First-principles data

zinc-blende indium phosphide, B substitutional on In adjacent to interstitial H, charge +1, atom: P with 1 B at 1.96 Å and 3 In at 2.64 to 2.66 Å, 2.0 Å from the defect by HSE06 ΔSCF on r2SCAN geometries (remark: such values missed their lab check, which had only other elements; one k-point can split like atoms by about 0.3 eV) -> P 2p core-electron binding energy shift (ΔCEBE) relative to the pristine lattice 0.75 eV